Simulation summary

We ran r2SCAN + T-matrix and Boltzmann transport on Ga on Al's site in alpha-Al2O3 (R-3c) (charge -2, Ga relaxed off the site, no free-carrier scattering, 1e20 defects/cm³) (remark: this method missed its lab check on dopants that give free carriers) and found that its ⟨τph-def⁻¹⟩ at 2 THz (mass difference only) is 0.21 ns⁻¹, its ⟨τph-def⁻¹⟩ at 3 THz (mass difference only) is 1.4 ns⁻¹, its ⟨τph-def⁻¹⟩ at 4 THz (mass difference only) is 6.7 ns⁻¹, its ⟨τph-def⁻¹⟩ at 6 THz (mass difference only) is 120 ns⁻¹, its ⟨τph-def⁻¹⟩ at 8 THz (mass difference only) is 87 ns⁻¹ and its ⟨τph-def⁻¹⟩ at 12 THz (mass difference only) is 39 ns⁻¹.
When the point defect Be_B in zinc-blende BAs (charge state -1, free-carrier scattering neglected, defect concentration 1 × 10²⁰ cm⁻³) is calculated with PBEsol (partly with r2SCAN force constants) + T-matrix and Boltzmann transport (remark: the same calculation in r2SCAN missed its lab check on dopants that give free carriers), the ⟨τph-def⁻¹⟩ at 1.5 THz (mass difference only) is 0.00014 ns⁻¹, the ⟨τph-def⁻¹⟩ at 2 THz (mass difference only) is 0.00046 ns⁻¹, the ⟨τph-def⁻¹⟩ at 3 THz (mass difference only) is 0.0027 ns⁻¹, the ⟨τph-def⁻¹⟩ at 4 THz (mass difference only) is 0.014 ns⁻¹, the ⟨τph-def⁻¹⟩ at 6 THz (mass difference only) is 0.030 ns⁻¹ and the ⟨τph-def⁻¹⟩ at 8 THz (mass difference only) is 0.0055 ns⁻¹.
We ran PBEsol (partly with r2SCAN force constants) + T-matrix and Boltzmann transport on the point defect N_Si in Si (q = 0, 1 unpaired e⁻, off-site N, n_def = 1 × 10²⁰ cm⁻³) (remark: the same calculation in r2SCAN missed its lab check; leaves out scattering by the defect's spin or reorientation; from a small supercell, whose images affect the defect strongly; sensitive to a small gap between the defect's levels) and found that its ⟨τph-def⁻¹⟩ at 1 THz (mass difference only) is 0.0080 ns⁻¹, its ⟨τph-def⁻¹⟩ at 1.5 THz (mass difference only) is 0.042 ns⁻¹, its ⟨τph-def⁻¹⟩ at 2 THz (mass difference only) is 0.14 ns⁻¹, its ⟨τph-def⁻¹⟩ at 3 THz (mass difference only) is 1.4 ns⁻¹, its ⟨τph-def⁻¹⟩ at 4 THz (mass difference only) is 7.8 ns⁻¹ and its ⟨τph-def⁻¹⟩ at 6 THz (mass difference only) is 22 ns⁻¹.
When vanadium at the Hf position in monoclinic HfO2 (P21/c) (charge state +1, free-carrier scattering neglected, defect concentration 1 × 10²⁰ cm⁻³) is calculated with r2SCAN + T-matrix and Boltzmann transport (remark: this method missed its lab check on dopants that give free carriers; the host's anharmonic force constants fit less well than usual), the ⟨τph-def⁻¹⟩ at 1.5 THz (mass difference only) is 0.54 ns⁻¹, the ⟨τph-def⁻¹⟩ at 2 THz (mass difference only) is 1.7 ns⁻¹, the ⟨τph-def⁻¹⟩ at 3 THz (mass difference only) is 10 ns⁻¹, the ⟨τph-def⁻¹⟩ at 4 THz (mass difference only) is 34 ns⁻¹, the ⟨τph-def⁻¹⟩ at 6 THz (mass difference only) is 48 ns⁻¹ and the ⟨τph-def⁻¹⟩ at 8 THz (mass difference only) is 28 ns⁻¹.
When the point defect N_O in rutile SnO2 (uncharged, spin moment 1 μB per defect, 1e20 defects per cm³) is calculated with PBEsol (partly with r2SCAN force constants) + T-matrix and Boltzmann transport (remark: the same calculation in r2SCAN missed its lab check; leaves out scattering by the defect's spin or reorientation), the ⟨τph-def⁻¹⟩ at 1.5 THz (mass difference only) is 0.00023 ns⁻¹, the ⟨τph-def⁻¹⟩ at 2 THz (mass difference only) is 0.00069 ns⁻¹, the ⟨τph-def⁻¹⟩ at 3 THz (mass difference only) is 0.0049 ns⁻¹, the ⟨τph-def⁻¹⟩ at 4 THz (mass difference only) is 0.028 ns⁻¹, the ⟨τph-def⁻¹⟩ at 6 THz (mass difference only) is 0.68 ns⁻¹ and the ⟨τph-def⁻¹⟩ at 8 THz (mass difference only) is 2.3 ns⁻¹.
When the point defect C_O in β-Ga2O3 (1×10²⁰ cm⁻³ neutral defects, C relaxed away from the ideal threefold O position shared by two Ga-centered tetrahedra) is calculated with PBEsol (partly with r2SCAN force constants) + T-matrix and Boltzmann transport (remark: the same calculation in r2SCAN missed its lab check), the ⟨τph-def⁻¹⟩ at 1.5 THz (mass difference only) is 0.0013 ns⁻¹, the ⟨τph-def⁻¹⟩ at 2 THz (mass difference only) is 0.0049 ns⁻¹, the ⟨τph-def⁻¹⟩ at 3 THz (mass difference only) is 0.029 ns⁻¹, the ⟨τph-def⁻¹⟩ at 4 THz (mass difference only) is 0.082 ns⁻¹ and the ⟨τph-def⁻¹⟩ at 6 THz (mass difference only) is 4.7 ns⁻¹.
When Sb on In's site in zinc-blende InP (F-43m) (charge +2, no free-carrier scattering, 1e20 defects/cm³) is calculated with PBEsol (partly with r2SCAN force constants) + T-matrix and Boltzmann transport (remark: the same calculation in r2SCAN missed its lab check on dopants that give free carriers), the ⟨τph-def⁻¹⟩ at 0.5 THz (mass difference only) is 0.00023 ns⁻¹, the ⟨τph-def⁻¹⟩ at 1 THz (mass difference only) is 0.0059 ns⁻¹, the ⟨τph-def⁻¹⟩ at 1.5 THz (mass difference only) is 0.098 ns⁻¹, the ⟨τph-def⁻¹⟩ at 2 THz (mass difference only) is 0.43 ns⁻¹ and the ⟨τph-def⁻¹⟩ at 3 THz (mass difference only) is 0.046 ns⁻¹.
When the point defect Fe_Ga in ZnInGaO4 (zinc indium gallium oxide) (R3m) (ordered approximant, q = +1 defect with 4 unpaired e⁻, 1E20 defects/cc, free-carrier scattering not included) is calculated with PBEsol (partly with r2SCAN force constants) + T-matrix and Boltzmann transport (remark: the same calculation in r2SCAN missed its lab check on dopants that give free carriers; leaves out scattering by the defect's spin or reorientation; the change in the bonds probably reaches beyond the atoms calculated; the real, disordered material conducts heat much less well), the ⟨τph-def⁻¹⟩ at 0.5 THz (mass difference only) is 0.00024 ns⁻¹, the ⟨τph-def⁻¹⟩ at 1 THz (mass difference only) is 0.0038 ns⁻¹, the ⟨τph-def⁻¹⟩ at 1.5 THz (mass difference only) is 0.020 ns⁻¹, the ⟨τph-def⁻¹⟩ at 2 THz (mass difference only) is 0.059 ns⁻¹, the ⟨τph-def⁻¹⟩ at 3 THz (mass difference only) is 0.14 ns⁻¹ and the ⟨τph-def⁻¹⟩ at 4 THz (mass difference only) is 0.88 ns⁻¹.
When the point defect Pb_C in beta-SiC (neutral defects at 1e20 cm⁻³) is calculated with HSE06 (partly with r2SCAN force constants) + T-matrix and Boltzmann transport (remark: the same calculation in r2SCAN missed its lab check), the ⟨τph-def⁻¹⟩ at 2 THz (mass difference only) is 5.5 ns⁻¹, the ⟨τph-def⁻¹⟩ at 3 THz (mass difference only) is 86 ns⁻¹, the ⟨τph-def⁻¹⟩ at 4 THz (mass difference only) is 920 ns⁻¹, the ⟨τph-def⁻¹⟩ at 6 THz (mass difference only) is 120 ns⁻¹, the ⟨τph-def⁻¹⟩ at 8 THz (mass difference only) is 65 ns⁻¹ and the ⟨τph-def⁻¹⟩ at 12 THz (mass difference only) is 79 ns⁻¹.
When the point defect K_Mg in MgO (magnesium oxide) (charge state -1, free-carrier scattering neglected, defect concentration 1 × 10²⁰ cm⁻³) is calculated with r2SCAN + T-matrix and Boltzmann transport (remark: this method missed its lab check on dopants that give free carriers), the ⟨τph-def⁻¹⟩ at 2 THz (mass difference only) is 0.036 ns⁻¹, the ⟨τph-def⁻¹⟩ at 3 THz (mass difference only) is 0.22 ns⁻¹, the ⟨τph-def⁻¹⟩ at 4 THz (mass difference only) is 0.88 ns⁻¹, the ⟨τph-def⁻¹⟩ at 6 THz (mass difference only) is 12 ns⁻¹, the ⟨τph-def⁻¹⟩ at 8 THz (mass difference only) is 48 ns⁻¹ and the ⟨τph-def⁻¹⟩ at 12 THz (mass difference only) is 11 ns⁻¹.
When the point defect H_N in AlN (aluminum nitride) (q = 0, H displaced into an interstitial–vacancy-like geometry, n_def = 1 × 10²⁰ cm⁻³) is calculated with r2SCAN + T-matrix and Boltzmann transport (remark: this method missed its lab check), the ⟨τph-def⁻¹⟩ at 2 THz (mass difference only) is 0.024 ns⁻¹, the ⟨τph-def⁻¹⟩ at 3 THz (mass difference only) is 0.12 ns⁻¹, the ⟨τph-def⁻¹⟩ at 4 THz (mass difference only) is 0.35 ns⁻¹, the ⟨τph-def⁻¹⟩ at 6 THz (mass difference only) is 1.6 ns⁻¹, the ⟨τph-def⁻¹⟩ at 8 THz (mass difference only) is 7.4 ns⁻¹ and the ⟨τph-def⁻¹⟩ at 12 THz (mass difference only) is 6.0 ns⁻¹.
We ran HSE06 (partly with r2SCAN force constants) + T-matrix and Boltzmann transport on the point defect H_N in c-BN (defect charge -2, off-center H resembling an interstitial next to a vacancy, scattering by free carriers excluded, 1e20 defects per cm³) (remark: the same calculation in r2SCAN missed its lab check on dopants that give free carriers; from a small supercell, whose images affect the defect strongly) and found that its ⟨τph-def⁻¹⟩ at 3 THz (mass difference only) is 0.022 ns⁻¹, its ⟨τph-def⁻¹⟩ at 4 THz (mass difference only) is 0.068 ns⁻¹, its ⟨τph-def⁻¹⟩ at 6 THz (mass difference only) is 0.33 ns⁻¹, its ⟨τph-def⁻¹⟩ at 8 THz (mass difference only) is 1.0 ns⁻¹, its ⟨τph-def⁻¹⟩ at 12 THz (mass difference only) is 4.4 ns⁻¹ and its ⟨τph-def⁻¹⟩ at 16 THz (mass difference only) is 16 ns⁻¹.
When the point defect P_In in InAs (indium arsenide) (charge state +2, free-carrier scattering neglected, defect concentration 1 × 10²⁰ cm⁻³) is calculated with PBEsol (partly with r2SCAN force constants) + T-matrix and Boltzmann transport (remark: the same calculation in r2SCAN missed its lab check on dopants that give free carriers; the host's gap nearly or wholly closes in this functional), the ⟨τph-def⁻¹⟩ at 0.5 THz (mass difference only) is 0.039 ns⁻¹, the ⟨τph-def⁻¹⟩ at 1 THz (mass difference only) is 0.91 ns⁻¹, the ⟨τph-def⁻¹⟩ at 1.5 THz (mass difference only) is 13 ns⁻¹ and the ⟨τph-def⁻¹⟩ at 2 THz (mass difference only) is 33 ns⁻¹.
We ran PBEsol (partly with r2SCAN force constants) + T-matrix and Boltzmann transport on the point defect O_As in AlAs (aluminum arsenide) (charge state +1, off-center O, free-carrier scattering neglected, defect concentration 1×10²⁰ cm⁻³) (remark: the same calculation in r2SCAN missed its lab check on dopants that give free carriers) and found that its ⟨τph-def⁻¹⟩ at 0.5 THz (mass difference only) is 0.012 ns⁻¹, its ⟨τph-def⁻¹⟩ at 1 THz (mass difference only) is 0.20 ns⁻¹, its ⟨τph-def⁻¹⟩ at 1.5 THz (mass difference only) is 1.1 ns⁻¹, its ⟨τph-def⁻¹⟩ at 2 THz (mass difference only) is 4.3 ns⁻¹, its ⟨τph-def⁻¹⟩ at 3 THz (mass difference only) is 35 ns⁻¹ and its ⟨τph-def⁻¹⟩ at 4 THz (mass difference only) is 83 ns⁻¹.
We ran r2SCAN + T-matrix and Boltzmann transport on the point defect S_C in cubic diamond (C) (q = +1, S = 1/2, n_def = 1 × 10²⁰ cm⁻³, no scattering by free electrons or holes) (remark: this method missed its lab check on dopants that give free carriers; leaves out scattering by the defect's spin or reorientation) and found that its ⟨τph-def⁻¹⟩ at 4 THz (mass difference only) is 0.13 ns⁻¹, its ⟨τph-def⁻¹⟩ at 6 THz (mass difference only) is 0.80 ns⁻¹, its ⟨τph-def⁻¹⟩ at 8 THz (mass difference only) is 3.3 ns⁻¹, its ⟨τph-def⁻¹⟩ at 12 THz (mass difference only) is 47 ns⁻¹, its ⟨τph-def⁻¹⟩ at 16 THz (mass difference only) is 130 ns⁻¹ and its ⟨τph-def⁻¹⟩ at 24 THz (mass difference only) is 64 ns⁻¹.
When the point defect As_Ga in GaN (gallium nitride) (neutral defects at 1e20 cm⁻³) is calculated with PBEsol (partly with r2SCAN force constants) + T-matrix and Boltzmann transport (remark: the same calculation in r2SCAN missed its lab check), the ⟨τph-def⁻¹⟩ at 1 THz (mass difference only) is 0.00028 ns⁻¹, the ⟨τph-def⁻¹⟩ at 1.5 THz (mass difference only) is 0.0015 ns⁻¹, the ⟨τph-def⁻¹⟩ at 2 THz (mass difference only) is 0.0050 ns⁻¹, the ⟨τph-def⁻¹⟩ at 3 THz (mass difference only) is 0.034 ns⁻¹, the ⟨τph-def⁻¹⟩ at 4 THz (mass difference only) is 0.24 ns⁻¹ and the ⟨τph-def⁻¹⟩ at 6 THz (mass difference only) is 0.68 ns⁻¹.
When Pd on Ga's site in zinc-blende GaAs (F-43m) (charge -1, no free-carrier scattering, 1e20 defects/cm³) is calculated with r2SCAN + T-matrix and Boltzmann transport (remark: this method missed its lab check on dopants that give free carriers; rough, as its electronic state depends on the k-points; rough, as an atom is too loosely held to be harmonic; sensitive to a small gap between the defect's levels), the ⟨τph-def⁻¹⟩ at 0.5 THz (mass difference only) is 0.0032 ns⁻¹, the ⟨τph-def⁻¹⟩ at 1 THz (mass difference only) is 0.068 ns⁻¹, the ⟨τph-def⁻¹⟩ at 1.5 THz (mass difference only) is 0.68 ns⁻¹, the ⟨τph-def⁻¹⟩ at 2 THz (mass difference only) is 7.0 ns⁻¹, the ⟨τph-def⁻¹⟩ at 3 THz (mass difference only) is 6.9 ns⁻¹ and the ⟨τph-def⁻¹⟩ at 4 THz (mass difference only) is 1.4 ns⁻¹.
When the point defect Mg_Si in zinc-blende GeSi (F-43m) (modeled as ordered, q = -2 defects at 1E20/cm³, no phonon scattering by electrons or holes) is calculated with r2SCAN + T-matrix and Boltzmann transport (remark: this method missed its lab check on dopants that give free carriers; the change in the bonds probably reaches beyond the atoms calculated; the real, disordered material conducts heat much less well), the ⟨τph-def⁻¹⟩ at 0.5 THz (mass difference only) is 2.6e-05 ns⁻¹, the ⟨τph-def⁻¹⟩ at 1 THz (mass difference only) is 0.00044 ns⁻¹, the ⟨τph-def⁻¹⟩ at 1.5 THz (mass difference only) is 0.0025 ns⁻¹, the ⟨τph-def⁻¹⟩ at 2 THz (mass difference only) is 0.010 ns⁻¹, the ⟨τph-def⁻¹⟩ at 3 THz (mass difference only) is 0.12 ns⁻¹ and the ⟨τph-def⁻¹⟩ at 4 THz (mass difference only) is 0.15 ns⁻¹.
We ran PBEsol (partly with r2SCAN force constants) + T-matrix and Boltzmann transport on the point defect Y_Ge in Ge (charge state -1, off-center Y, free-carrier scattering neglected, defect concentration 1×10²⁰ cm⁻³) (remark: the same calculation in r2SCAN missed its lab check on dopants that give free carriers; from a small supercell, whose images affect the defect strongly; the host's gap nearly or wholly closes in this functional; rough, as an atom is too loosely held to be harmonic; rough, as it relaxed to another structure than r2SCAN's; that move may be an artifact of one k-point; rough, as its distortion may be an artifact of one k-point) and found that its ⟨τph-def⁻¹⟩ at 0.5 THz (mass difference only) is 0.00072 ns⁻¹, its ⟨τph-def⁻¹⟩ at 1 THz (mass difference only) is 0.014 ns⁻¹, its ⟨τph-def⁻¹⟩ at 1.5 THz (mass difference only) is 0.15 ns⁻¹, its ⟨τph-def⁻¹⟩ at 2 THz (mass difference only) is 1.3 ns⁻¹, its ⟨τph-def⁻¹⟩ at 3 THz (mass difference only) is 1.4 ns⁻¹ and its ⟨τph-def⁻¹⟩ at 4 THz (mass difference only) is 0.41 ns⁻¹.
When Bi on Zn's site in wurtzite ZnO (P63mc) (charge +1, no free-carrier scattering, 1e20 defects/cm³) is calculated with PBEsol (partly with r2SCAN force constants) + T-matrix and Boltzmann transport (remark: the same calculation in r2SCAN missed its lab check on dopants that give free carriers; the longest shear waves are probably too slow), the ⟨τph-def⁻¹⟩ at 0.5 THz (mass difference only) is 0.067 ns⁻¹ and the ⟨τph-def⁻¹⟩ at 1 THz (mass difference only) is 1.4 ns⁻¹.
When B on Zn's site in zinc-blende ZnSe (charge +1, no free-carrier scattering, 1e20 defects/cm³) is calculated with PBEsol (partly with r2SCAN force constants) + T-matrix and Boltzmann transport (remark: the same calculation in r2SCAN missed its lab check on dopants that give free carriers), the ⟨τph-def⁻¹⟩ at 0.5 THz (mass difference only) is 0.013 ns⁻¹, the ⟨τph-def⁻¹⟩ at 1 THz (mass difference only) is 0.26 ns⁻¹, the ⟨τph-def⁻¹⟩ at 1.5 THz (mass difference only) is 2.1 ns⁻¹, the ⟨τph-def⁻¹⟩ at 2 THz (mass difference only) is 13 ns⁻¹ and the ⟨τph-def⁻¹⟩ at 3 THz (mass difference only) is 46 ns⁻¹.
We ran HSE06 (partly with r2SCAN force constants) + T-matrix and Boltzmann transport on B on Be's site in wurtzite BeO (P63mc) (charge -1, B relaxed off the site, no free-carrier scattering, 1e20 defects/cm³) (remark: the same calculation in r2SCAN missed its lab check on dopants that give free carriers) and found that its ⟨τph-def⁻¹⟩ at 3 THz (mass difference only) is 0.0019 ns⁻¹, its ⟨τph-def⁻¹⟩ at 4 THz (mass difference only) is 0.0060 ns⁻¹, its ⟨τph-def⁻¹⟩ at 6 THz (mass difference only) is 0.034 ns⁻¹, its ⟨τph-def⁻¹⟩ at 8 THz (mass difference only) is 0.13 ns⁻¹, its ⟨τph-def⁻¹⟩ at 12 THz (mass difference only) is 1.1 ns⁻¹ and its ⟨τph-def⁻¹⟩ at 16 THz (mass difference only) is 1.1 ns⁻¹.